First-principles data

compound & symmetry & case & method & remark & result \\
\hline
o-phase HfO$_{2}$(100) on an amorphous Al$_{2}$O$_{3}$ layer & - & O atom (bonded to 2 Al at 1.83 to 1.98 Å and 2 Hf at 2.12 to 2.25 Å; at the interface) in a stack & HSE06 ΔSCF & atoms' shifts narrowly missed their lab check; one small model of the interface & core-level O 1s binding-energy shift (relative to the mean line inside the atom's own layer) 0.89 eV \\
amorphous In-Zn mixed oxide with a molar In-to-Zn ratio of 2:1 & - & O atom (neighbours Zn at 1.96 Å (which has 5 O), In at 2.12 Å (6 O), In at 2.17 Å (6 O), In at 2.42 Å (6 O)), defect-free, melt-quenched sample 8 & HSE06 ΔSCF on r2SCAN geometries & not checked against measurements; a learned potential made the glass & O 1s XPS binding energy shift vs. the mean over O atoms in the defect-free film -0.49 eV \\
amorphous In-Ga-Zn oxide (In:Ga:Zn = 2:1:3) & - & O atom (neighbours Zn at 1.83 Å (which has 4 O), Zn at 1.87 Å (4 O), In at 2.08 Å (5 O)), defect-free, quenched sample 7 & HSE06 ΔSCF on r2SCAN geometries & not checked against measurements; a learned potential made the glass & O 1s XPS binding energy shift vs. the mean over O atoms in the defect-free film -0.69 eV \\
hydroxylated α-Al2O3(0001), with 5.1 terminal OH and 5.1 bridging OH per nm² & - & O atom (bonded to H and C, and to Al of the surface; donating an H bond to O) of intact adsorbed MeOH, coverage 0.73 per nm² & HSE06 ΔSCF on r2SCAN+rVV10 geometries & not checked against measurements; a bond of the surface opens & O 1s core-level shift relative to O bonded to H and C in gas-phase methanol 1.08 eV \\
amorphous Ga2O3 & - & O atom (neighbours Ga at 1.83 Å (which has 4 O), Ga at 1.94 Å (5 O), Ga at 2.09 Å (5 O); 1.63 Å from the defect) at an O vacancy (charge +2; the missing O was bonded to 3 Ga; nearest metals Ga at 1.9 Å, Ga at 1.9 Å, Ga at 2.0 Å, Ga at 3.1 Å and Ga at 3.2 Å) & r2SCAN ΔSCF & not checked against measurements; a learned potential made the glass; without the cell's charged background, about 0.2 eV higher per unit of positive charge & O 1s XPS binding energy shift vs. the mean over O atoms in the defect-free film 0.43 eV \\
OH-terminated anatase TiO$_{2}$(001) (4.7 terminal OH nm⁻²) & - & O atom (in C3H8O2Ti; bonded to H and Ti; accepting an H bond from O, donating an H bond to O) of the adsorbed product of the step (O)2Ti(OiPr)2* + H2O → (O)2Ti(OH)(OiPr)* + iPrOH (earlier: Ti(OiPr)4 binds at O-H and loses OiPr as iPrOH, then the grafted group loses OiPr as iPrOH to another O-H), coverage 0.78 × 10¹⁴ cm⁻² & r2SCAN ΔSCF on r2SCAN+rVV10 geometries & not checked against measurements; the real surface's full reconstruction is left out; the product may have lower forms & O 1s XPS peak shift in binding energy, referenced to O with 2 bonded H neighbours in H$_{2}$O vapour -3.35 eV; O 1s XPS shift due to initial-state effects, relative to O with 2 bonded H neighbors in H$_{2}$O vapor 0.24 eV; screening contribution to the O 1s binding energy shift with respect to O bound to 2 H atoms in gaseous H$_{2}$O -3.59 eV \\
amorphous Si$_{3}$N$_{4}$ (F: 4.3 nm⁻², NH: 4.3 nm⁻²) & - & O atom (in CO; bonded to C) of reacted CO (inserted into a surface Si-N bond), coverage 0.86 × 10¹⁴ cm⁻² & r2SCAN ΔSCF on r2SCAN+rVV10 geometries & not checked against measurements; one small patch, and a learned potential made the glass; the surface is metastable, as it has a lower form; other products may be lower & O 1s core-electron binding energy shift (ΔCEBE) relative to O bound to C in an isolated CO molecule -6.74 eV; initial-state term of ΔE$_{B}$(O 1s) relative to O attached to C in CO gas -3.49 eV; core-hole screening part of the O 1s CLS relative to O bonded to C in an isolated CO molecule -3.25 eV \\
In-Ga-Zn oxide (amorphous, 1:1:2 metal atomic ratio) & - & O atom (neighbours Zn at 1.92 Å (which has 4 O), In at 2.16 Å (5 O), Zn at 2.29 Å (5 O), In at 2.30 Å (6 O); 3.09 Å from the defect) at an O vacancy holding one H (charge +1; as H on metal; the missing O was bonded to 1 In, 1 Ga and 2 Zn; nearest metals Ga at 1.8 Å, Zn at 2.2 Å, In at 2.5 Å, Zn at 2.9 Å and Ga at 3.2 Å) & HSE06 ΔSCF on r2SCAN geometries & not checked against measurements; a learned potential made the glass; without the cell's charged background, about 0.2 eV higher per unit of positive charge & O 1s XPS binding energy shift vs. the mean over O atoms in the defect-free film -0.50 eV \\
amorphous Ga-Zn mixed oxide with a molar Ga-to-Zn ratio of 1:1 & - & O atom (neighbours Ga at 1.85 Å (which has 4 O), Ga at 2.00 Å (6 O), Zn at 2.04 Å (4 O), Zn at 2.18 Å (3 O); 2.87 Å from the defect) at an O vacancy (charge 0; the missing O was bonded to 1 Ga and 2 Zn; nearest metals Zn at 1.4 Å, Ga at 1.7 Å, Zn at 1.9 Å, Ga at 3.1 Å and Ga at 3.4 Å) & LAK ΔSCF on r2SCAN geometries & not checked against measurements; a learned potential made the glass & O 1s XPS binding energy shift vs. the mean over O atoms in the defect-free film 0.13 eV \\
pristine hexagonal La$_{2}$O$_{3}$(0001) & - & surface O atom (bonded to 4 La; 1.1 Å below the adsorbate-free surface's top heavy atom) beside reacted SiH2I2 (split into H2ISi (on La and O) and I (on La)), coverage 0.83 × 10¹⁴ cm⁻² & r2SCAN ΔSCF on r2SCAN+rVV10 geometries & its lab check passed, but had no case like this; the substrate's O line converged slowly; other products may be lower; a little less sure, as it converged slowly & oxygen 1s core-electron binding energy shift (ΔCEBE) from the same level in the substrate -0.32 eV; final-state (screening) contribution to the O 1s binding energy shift from the substrate line 0.08 eV \\
In-Ga-Zn oxide (amorphous, 1:3:2 metal atomic ratio) & - & O atom (of those within 4 Å) whose 1s level changes most at interstitial H (charge -1) & HSE06 ΔSCF on r2SCAN geometries & not checked against measurements; a learned potential made the glass; without the cell's charged background, about 0.2 eV higher per unit of positive charge; some sites aren't minima in HSE06; some sites include a lasting rearrangement of the glass; most sites probably have a lower form & avg. ΔBE(O 1s) (31 sites, vs. mean O BE of the defect-free film) -0.33 eV; E$_{b}$(O 1s, lowest of 31 sites) − E$_{b}$(O 1s, defect-free film mean) -1.14 eV; O 1s BE shift vs. the defect-free film's O mean (highest of 31 sites) 0.33 eV; mean core-level binding-energy shift ΔE$_{B}$ of O 1s (8 sites bonded to 2 Ga and 1 Zn, zero at the O average of the defect-free film) 0.01 eV; mean core-level binding-energy shift ΔE$_{B}$ of O 1s (3 sites bonded to 2 Ga and 2 Zn, zero at the O average of the defect-free film) -0.06 eV; average O 1s chemical shift for oxygen bonded to 1 In, 2 Ga and 1 Zn (3 sites, relative to the mean oxygen binding energy in the defect-free film) 0.00 eV \\
HfO$_{4}$Zr & Pc, no. 7 & complex of an aluminum atom occupying a zirconium lattice site and a gallium atom occupying a hafnium lattice site (Al$_\text{Zr}$–Ga$_\text{Hf}$), polar orthorhombic phase, Hf and Zr in alternate (001) planes, charge -2, atom: O with 1 Al at 1.87 Å, 1 Ga at 1.91 Å and 1 Zr at 2.20 Å, 1.9 Å from the defect & r2SCAN ΔSCF & such values missed their lab check & oxygen 1s core-electron binding energy minus its value at the same site in the defect-free lattice -0.29 eV; ΔE$_{B}$(O 1s) relative to the perfect-crystal O site average -0.51 eV; O 1s initial-state CLS vs. the equivalent site in defect-free bulk -0.48 eV; final-state term of the O 1s CLS (referenced to the equivalent site in the defect-free bulk) 0.19 eV \\